- F6 Mg1 Mn1 V1 (#102): r2SCAN+U and HSE06 frequency of the most intense IR-active phonon 435 cm⁻¹, I_IR of the strongest band 758 km/mol, total integrated IR intensity 2250 km/mol, highest LO frequency of the IR-active modes 565 cm⁻¹
- Ca2 Cl2 Ni1 O10 Te4 (#2): r2SCAN+U and HSE06 frequency of the most intense IR-active phonon 285 cm⁻¹, I_IR of the strongest band 1906 km/mol, total integrated IR intensity 12355 km/mol, highest LO frequency of the IR-active modes 827 cm⁻¹
- AlRhO3 (P63/mmc): r²SCAN frequency of the most intense IR-active phonon 543 cm⁻¹, I_IR of the strongest band 1250 km/mol, total integrated IR intensity 3359 km/mol, highest LO frequency of the IR-active modes 785 cm⁻¹
- Ir2 Se3 (#167): r²SCAN frequency of the most intense IR-active phonon 262 cm⁻¹, I_IR of the strongest band 206 km/mol, total integrated IR intensity 371 km/mol, highest LO frequency of the IR-active modes 268 cm⁻¹